Simulation summary

| Formula | Case | Functional | a [Å] | Lattice constant b [Å] | Mean nearest-neighbor separation [Å] | Geometric thickness (center to center of the outermost atoms) [Å] | Shortest bond length from Se to its first coordination sphere [Å] | Longest Se–neighbour distance in the first coordination sphere [Å] |
|---|---|---|---|---|---|---|---|---|
| tin selenide | 2D sheet | PBEsol | 4.238 | 4.243 | 2.686 | 2.705 | 2.686 | 3.046 |